At the PET-OMat-S (machine-learned potential) level, Ni5Pt3Si4 (P3m1) (+2.25% biaxial (10-10) strain at constant perpendicular cell length) shows a strain energy of 13.03 meV/atom and an average in-plane stress (tensile positive) of 6.776 GPa.
According to PET-OMat-S+D3(BJ) (machine-learned potential), TiCs2F6 (P-3m1) (ε_biax = +0.75% in the (0001) plane) has a strain energy of 0.326 meV/atom and an average in-plane stress (tensile positive) of 0.370 GPa.
At the DFT (PBEsol) level, double perovskite AgCs2AsCl6 ([001] axis strained uniaxially by -1.2%) shows a strain energy of 0.642 meV/atom and a uniaxial stress σ (positive in tension) of -0.660 GPa.
According to PET-MAD-S 1.6 (machine-learned potential), B5N4P (R3m) (-4.5% biaxial strain in the (0001) plane) has a strain energy of 61.01 meV/atom and an average in-plane stress (tensile positive) of -31.58 GPa.
According to PET-MAD-S 1.6 (machine-learned potential), Ir2Au2Ga3Al3 (Pm) (-1.6% uniaxial strain along [001]) has a strain energy of 2.274 meV/atom and a uniaxial stress σ (positive in tension) of -2.752 GPa.
At the PBE+D3 level, Sb2Se3 (Pnma) ([010] axis strained uniaxially by +1.5%) shows a strain energy of 1.215 meV/atom and a uniaxial stress σ (positive in tension) of 0.910 GPa.
According to PET-OMat-S (machine-learned potential), Ga7N2P5 (R3m) (ε_biax = +0.5% in the (0001) plane) has a strain energy of 0.507 meV/atom and an average in-plane stress (tensile positive) of 0.905 GPa.
According to PET-MAD-S 1.6 (machine-learned potential), TaVCSi (R3m) ([0001] axis strained uniaxially by +2%) has a strain energy of 3.778 meV/atom and a uniaxial stress σ (positive in tension) of 4.365 GPa.
At the r2SCAN+D3(BJ) level, Te (Pm-3m) (shear strain of +1.5% between the [110] and [001] directions) shows a strain energy of 0.125 meV/atom and a shear component of the stress tensor of 0.075 GPa.
According to PBE+D3, RbC8 (P6/mmm) (ε_biax = +1% in the (0001) plane) (remark: doubtful) has a strain energy of 5.280 meV/atom.
At the EAM (force field) level, Ti (P6/mmm) (ε_biax = +0.8% in the (11-20) plane) shows a strain energy of 1.267 meV/atom and an average in-plane stress (tensile positive) of 1.423 GPa.
At the SevenNet-0+D3(BJ) (machine-learned potential) level, TaBiCs4F12 (P-3m1) (-3% axial strain along [1-100] at fixed cross-section) shows a strain energy of 1.613 meV/atom and a uniaxial stress σ (positive in tension) of -0.813 GPa.
According to DFT (PBEsol), half-Heusler BiCoZr ([110] axis strained uniaxially by +0.75%) has a strain energy of 0.521 meV/atom and a uniaxial stress σ (positive in tension) of 1.206 GPa.
According to SevenNet-l3i5 (machine-learned potential), NbTaY2O8 (C2) (ε_biax = +1% in the (001) plane) has a strain energy of 1.400 meV/atom and an average in-plane stress (tensile positive) of 1.675 GPa.
According to rigid-ion Morse (force field), GeO2 (Pccn) (ε_biax = +3% in the (001) plane) has a strain energy of 12.57 meV/atom and an average in-plane stress (tensile positive) of 4.298 GPa.
At the PET-OMAD-S+D3(BJ) (machine-learned potential) level, Ge2SiN4 (Pm) ([010] axis strained uniaxially by +2%) shows a strain energy of 5.429 meV/atom and a uniaxial stress σ (positive in tension) of 7.503 GPa.